First-principles data

amorphous HfO2 between TiN(001) electrodes with 5.2 more O per nm², Hf atom (bonded to 5 O at 1.88 to 2.15 Å; bonded to the added O; 3.4 Å into the amorphous HfO2 from the electrode's outer plane) at interstitial O (4.3 Å into the amorphous HfO2 from the electrode's outer plane) in a stack | r2SCAN meta-GGA (remark: one small model of the interface; the stack has a lower, rebuilt form; includes a wider rearrangement of the stack; atoms move off their sites) | ground-state QTAIM charge of Hf: 2.66 e | electron gain on the core-hole atom in bands within about 1 eV of the Fermi level: 0.04
Si2Cl6 adsorbed on Mo(110), with half a layer of O in threefold hollows (2×1), coverage 0.89 per nm², intact | r2SCAN+rVV10 (remark: at best metastable, as a reacted form is lower in r2SCAN+rVV10) | Bader net charge on the adsorbed molecule or its fragments: -0.02 e | adsorbate-induced work-function shift, Δφ: -0.34 eV
amorphous SiO2 with 4.1 OH per nm², dichlorodimethylsilane adsorbed, 1.45 nm² cell | transition-state theory on rev-vdW-DF2//r2SCAN+rVV10 (remark: not checked against measurements; one patch of a glass that a learned potential made; the slab has a lower form) | kB T² d ln k_des/dT for molecular desorption at 250 °C: 0.64 eV | base-10 logarithm of the rate constant for desorption of the intact molecule in s⁻¹ at 150 °C: 8.7 | base-10 logarithm of the rate constant for desorption of the intact molecule in s⁻¹ at 250 °C: 10.1 | base-10 logarithm of the rate constant for desorption of the intact molecule in s⁻¹ at 350 °C: 11.1 | base-10 logarithm of the rate constant for desorption of the intact molecule in s⁻¹ at 450 °C: 11.8
gaseous GaBr2I, name: dibromoiodogallium | binary-encounter-Bethe (BEB) theory on Hartree-Fock orbitals with an ωB97M-V threshold (remark: not checked against measurements) | Maxwellian EII rate coefficient at kT_e = 2 eV: 4.7e-16 m³/s | Maxwellian EII rate coefficient at kT_e = 3 eV: 4e-15 m³/s | Maxwellian EII rate coefficient at kT_e = 5 eV: 2.5e-14 m³/s | Maxwellian EII rate coefficient at kT_e = 10 eV: 1.2e-13 m³/s
H2O adspecies on the Si termination of Mo3Si(110) | r2SCAN+rVV10//rev-vdW-DF2 (remark: the same calculation in rev-vdW-DF2 missed its lab check on binding energies) | harmonic free energy of adsorption at 10 Pa and 200 °C: 0.43 eV | harmonic free energy of adsorption at 10 Pa and 300 °C: 0.65 eV | harmonic free energy of adsorption at 10 Pa and 400 °C: 0.87 eV
non-crystalline HfO2, reaction Hf-O + HBr → Hf-Br + H-O of one molecule with one Hf-O bond, at one 2.21 Å bond picked for a low transition state, with the attacked Hf bonded to 7 O, and the leaving O to 3 Hf at angles of 93° and 122° to the bond | r2SCAN+rVV10 (remark: this method missed its lab check on reaction energies; a learned potential made the glass; other bonds change too; the search is unsure in glasses with a metal; the molecule splits at another bond first; the attacked bond doesn't fully break) | reaction free energy (25 °C, 1 bar of each gas): 1.85 eV | reaction free energy (400 °C, 1 bar of each gas): 2.48 eV | reaction free energy (900 °C, 1 bar of each gas): 3.29 eV
gaseous GeCl3(NEtMe), name: trichloro(ethylmethylamino)germane | ωB97M-V//ωB97X-D3(BJ) (remark: not checked against measurements; the ion is at best metastable) | adiabatic ionization potential: 8.35 eV
bare wurtzite ZnO(10-10), ordered monolayer of the phosphonic acid C12H27O3P (R-PO(OH)2 → RPO3H* + H*, R = dodecyl, H* on a surface anion) | r2SCAN+rVV10 on rev-vdW-DF2 geometries (remark: this kind of calculation missed its lab check; at one density or more, a proton has passed between the heads, so the equation gives their average form; at one density or more, protons moved, so the layer isn't quite the equation's product) | most stable coverage by energy per molecule (among 2.39, 2.98 and 3.98): 2.39 molecules/nm²
clean Cu(111) surface, pentakis(dimethylamido)tantalum adsorbed on a full inhibitor layer of acetylacetone (enol) (bound by Hacac → C5H7O2* + ½ H2; 2.7 per nm²), less one molecule per cell,, 1.48 nm² cell, gas at 10 Pa | transition-state theory on r2SCAN+rVV10 (remark: not checked against measurements; with estimated vibrations) | log10(equilibrium coverage) of the molecularly adsorbed species at 250 °C, as a fraction of sites and with reactions neglected: -6.6
ZnF2 (110) surface, ligand transfer F* + AlCl(CH3)2 → Cl* + AlF(CH3)2, which hands Cl to a top Zn atom (originally bonded to 5 F), 1.65 nm² cell | ωB97M-V//r2SCAN+rVV10 (remark: r2SCAN+rVV10 missed its lab check on barriers; a higher saddle may lie on the way; a lower path may exist) | activation energy from the adsorbed state: 0.35 eV | ETS relative to the separated reactants: -1.75 eV | reverse barrier from the adsorbed products: 0.04 eV
amorphous multicomponent oxide with In, Ga and Zn cations in a mole ratio of 4:1:1, In atom (neighbours O at 2.09, 2.09, 2.11, 2.14 and 2.17 Å; nearest metal In at 3.14 Å; 2.36 Å from the defect) at an O vacancy (charge +1; the missing O was bonded to 3 In and 2 Zn; nearest metals In at 2.4 Å, Zn at 2.4 Å, In at 2.5 Å, Zn at 2.5 Å and In at 2.6 Å) | HSE06 on r2SCAN geometries (remark: not checked against measurements; a learned potential made the glass; it may ionize in a larger cell; this method's Ga and In couplings were 30 to 70% too small in two measured radicals; the isotropic part lacks core polarization; this form is never the stable one in HSE06) | ¹¹⁵In isotropic hyperfine coupling constant: 84.9 MHz | ¹¹⁵In hyperfine interaction along the principal axis of weakest coupling: 81.0 MHz | ¹¹⁵In hyperfine interaction along the principal axis of second-strongest coupling: 81.3 MHz | largest-magnitude eigenvalue of the In-115 hyperfine matrix: 92.3 MHz
isolated neutral Cr–Au atom pair, lowest electronic state found, spin-unrestricted | scalar-relativistic r2SCAN | ⟨S²⟩ value at R = 0.7 Å: 3.78 | ⟨S²⟩ value at R = 0.8 Å: 3.78 | ⟨S²⟩ value at R = 0.9 Å: 3.78 | ⟨S²⟩ value at R = 1 Å: 3.78 | ⟨S²⟩ value at R = 1.1 Å: 3.78 | ⟨S²⟩ value at R = 1.2 Å: 3.77
interstitial H near the interfaces of the ZrO2/SiO2 stack on Si(001), 6.5 Å into the Si from interface 1, the upper (001) face of Si against SiO2, bonded to 2 Si at charge +1, bonded to 1 Si at charge -1 | HSE06 hybrid DFT (remark: one site in one model; shallow levels aren't counted; its depth differs with its charge) | equilibrium trap charge state with EF at Ev of Si: 1 e | stable defect charge at the n-type limit of the Si gap (EF = E_CBM): -1 e
amorphous multicomponent oxide with In, Ga and Zn cations in a mole ratio of 1:1:2, O atom (neighbours Ga at 1.87 Å (which has 4 O), Zn at 2.01 Å (4 O), Ga at 2.15 Å (5 O), In at 2.22 Å (5 O)), defect-free, quenched sample 3, 1 eV broadening, energy scale calibrated to ZnO's measured peak | r2SCAN with half a core hole (remark: such values missed their lab check; a learned potential made the glass) | rising-edge energy at 0.25 Mb in the O K-edge absorption spectrum: 532.28 eV | normalized first moment of the O K-edge XAS spectrum over 528–548 eV: 538.92 eV | energy of the 1st of 3 peaks in the oxygen K-edge X-ray absorption spectrum: 534.4 eV | O K-edge XAS peak position (peak 2 of 3): 536.1 eV | O K-edge absorption peak energy (3rd of 3 peaks): 538.0 eV
Si(100)-(2×1) with every dimer capped by one NH2 and one H, the NH2 groups aligned on one side of the row, surface N atom (bonded to 2 H and Si, and to Hf of the adsorbate; 0.1 Å below the adsorbate-free surface's top heavy atom) beside the adsorbed product of the step N-H* + Hf(NEtMe)4 → N-Hf(NEtMe)3* + HNEtMe, coverage 0.85 per nm² | HSE06 ΔSCF on r2SCAN+rVV10 geometries (remark: its lab check passed, but had no case like this; the product may have lower forms) | N 1s BE (vs. E_vac of the adsorbate-free surface, one-point calibration to experiment): 403.05 eV
rutile modification of TiO2, (100) film at +0.5% biaxial strain, space group Pnnm, the ideal rutile cell's axes | DFT-LDA (remark: not checked against measurements) | lattice constant a: 4.521 Å | b-axis lattice constant: 4.574 Å | c: 2.934 Å | cell volume per formula unit: 30.34 Å³